At the r2SCAN + spin-orbit coupling level, D03 LaMg3 (r2SCAN structure) shows an average carrier speed at the Fermi level of 6.12 ×10⁵ m/s.
At the DFT (r2SCAN) level, C14 MoBe2 (P63/mmc) (r2SCAN structure) shows an average carrier speed at the Fermi level of 4.55 ×10⁵ m/s.
According to LAK, tetragonal Sr4In2N (I41/amd, #141) (r2SCAN structure) has an average carrier speed at the Fermi level of 3.69 ×10⁵ m/s.
According to r2SCAN + spin-orbit coupling, hexagonal LaNiZn (P-62m, #189) (r2SCAN structure) has an average carrier speed at the Fermi level of 3.90 ×10⁵ m/s.
At the LAK level, tetragonal MoB (r2SCAN structure) shows an average carrier speed at the Fermi level of 6.64 ×10⁵ m/s.
According to LAK, 6R-CaSi2 (R-3m, #166) (r2SCAN structure) has an average carrier speed at the Fermi level of 6.19 ×10⁵ m/s.
According to DFT (r2SCAN), orthorhombic Rh3Te2 (Cmcm, #63) (r2SCAN structure, axes a < c < b) has an average carrier speed at the Fermi level of 4.63 ×10⁵ m/s.
At the r2SCAN + spin-orbit coupling level, CsCl-type LaTl (Pm-3m) (r2SCAN structure) shows an average carrier speed at the Fermi level of 6.09 ×10⁵ m/s.
At the hybrid DFT (HSE06) level, YWC2 (Pnma) (r2SCAN structure, axes b < a < c) shows an average carrier speed at the Fermi level of 5.40 ×10⁵ m/s.
At the DFT (PBEsol) level, C14 HfAl2 (P63/mmc, #194) (r2SCAN structure) shows an average carrier speed at the Fermi level of 3.72 ×10⁵ m/s.
According to DFT (PBEsol), hexagonal La3HfSb5 (P63/mcm, #193) (r2SCAN structure) (remark: without dispersion, so weakly bound layers or chains may lie too far apart) has an average carrier speed at the Fermi level of 6.82 ×10⁵ m/s.
According to hybrid DFT (HSE06), trigonal BaSi2 (P-3m1) (r2SCAN structure) has an average carrier speed at the Fermi level of 7.23 ×10⁵ m/s.